Calculations on a neutral Zn vacancy in a sheet of ZnPbTe₂ (36-atom cell) with HISS yield a theoretical largest spacing between adjacent energy levels near the Fermi level of 1.991 eV and a largest local spin magnetic moment μ_spin of 0.156 μB.